DFT results

crystal	case	theory	result
gas-phase abstraction Rh(EtCp)(chd) + Br → Rh(cyclo[C(CHCH3)CHCHCHCH])(chd) + HBr	chd: 1,3-cyclohexadiene	ωB97X-D3(BJ)	q_Hirshfeld(Rh) in product 1 0.33 e; interatomic distance R(Br-H) of the newly created bond in the second product 1.42 Å; second-product Mayer bond order for the newly created Br–H bond 0.99; charge on the bromine centre in the second product by Hirshfeld partitioning -0.10 e
the gas-phase abstraction Rh(C2H4)2(acac) + NH2 → Rh(CH3C(O)CHC(CH2)O)(C2H4)2 + NH3	acac: acetylacetonate	ωB97X-D3(BJ)	q_Hirshfeld(Rh) in product 1 0.36 e; interatomic distance R(N-H) of the newly created bond in the second product 1.01 Å; second-product Mayer bond order for the newly created N–H bond 1.00; charge on the nitrogen centre in the second product by Hirshfeld partitioning -0.33 e